DFT results

HfFeIrGa in F-43m was studied in PBEsol, where its formation energy from the elements equals -0.6 eV/atom.
Tl3ClBr2 in P-3m1, trigonal was studied in LDA (remark: doubtful), where its electron band mass equals 0.27 mₑ.
Au3In2GaO6 in C2/m, monoclinic was studied in SevenNet-l3i5 (machine-learned potential), where its lowest q = 0 optical phonon frequency ν_opt (minus sign if imaginary) equals 51.55 cm^-1.
Within PBE0, LiTiPdTl in F-43m, cubic is found to have a computed minimum vertical band gap of 1.913 eV.
Within PBEsol, Al2AsSb in P-4m2 (-1.2% biaxial strain in the (001) plane) (remark: without LO-TO splitting) is found to have a top zone-centre optical mode of 362 cm^-1.
BaYCuS3 in Cmcm, orthorhombic (shear strain of +2.25% between the [001] and [010] directions) was studied in PBEsol, where its lowest q = 0 optical phonon frequency ν_opt (minus sign if imaginary) equals 62.49 cm^-1.
Hf5InPt4 in C2/m was studied in MACE-MPA-0 (machine-learned potential), where its transverse sound velocity vt of the polycrystalline aggregate equals 1.599 km/s and its Debye temperature derived from elastic moduli equals 193.5 K.
Within RS-DDH, MgZnSe2 in R3m, rhombohedral (under biaxial strain of -3.6% in the (0001) plane, other dimensions fixed) is found to have a computed minimum vertical band gap of 3.148 eV.
Within HSE06, ZrTi2N3 in P4/nmm, tetragonal is found to have a computed Eg of 0.0 eV.
Within r²SCAN, BaAlBSnO6 in R3, rhombohedral is found to have a formation energy from the elements of -2.6 eV/atom.
SrCu2SiS4 in I-42m, tetragonal was studied in PBE0, where its computed Eg equals 3.2 eV. In the lab, SrCu2SiS4 (trigonal) shows a band gap of 3.4 eV.
Ca2Ru2GaSi in P4mm was studied in HSE06, where its computed Eg equals 0.0 eV.
Within SCAN+rVV10, Cd2B in P-3m1, trigonal (in the unit cell of Mg2B) is found to have an electronic density of states near the Fermi level (within about 0.2 eV) of 0.282 states/eV per atom.
Within PBEsol, MgPt2Al in P4/mmm, tetragonal is found to have a formation energy from the elements of -0.9 eV/atom.
Within r²SCAN, Al7PAs4Sb2 in R3m, rhombohedral (remark: doubtful: two programs disagree under PBEsol) is found to have a unit-cell parameter c of 70.37 Å.
BeO in P63/m, hexagonal (3 GPa) was studied in r²SCAN (remark: without LO-TO splitting), where its top zone-centre optical mode equals 1077 cm^-1. Experimentally, BeO (bromellite, P63mc) at ambient pressure has a highest zone-centre phonon of 1097 cm⁻¹ (Raman).